According to r²SCAN+rVV10, C8H11NO2S (P-1) has a DOS effective mass m_d* of the conduction band of 6.0 m_e, a conduction band effective density of states N_c at 300 K of 3.7e+20 per cm³, a gap to the next-higher conduction band of 0.10 eV, a hole effective mass m_h* of 5.6 m_e, a hole DOS effective mass of 4.9 m_e and an effective DOS N_v (T = 300 K) of 2.7e+20 per cm³.